Q: What does PBEsol give for Tl2AsBi (I-42d)?
A: The cell volume per atom is 35.0 Å³ per atom.

Task: estimate the r2SCAN result for Hf2RuGe (P21/m).
Answer: formation energy per atom -0.66 eV atom⁻¹